First-principles data

a-InGaZnO₄ (cooling rate 3 K/ps), In atom (bonded to 6 O; 2.81 Å from the defect) at interstitial H (charge -1; as a hydroxyl; nearest metals Ga at 2.4 Å, In at 2.5 Å, In at 2.8 Å, In at 3.2 Å and Zn at 3.3 Å) by r²SCAN (remark: such values missed their lab check, which had only other elements; a learned potential made the glass; it may ionize in a larger cell; metals trap two of the electrons, and in HSE06 such forms are almost never as stable as charge +1; includes a lasting rearrangement of the glass) => ¹¹⁵In quadrupole coupling C_Q (eQV_zz/h) 174 MHz, asymmetry parameter of the nuclear quadrupole interaction 0.81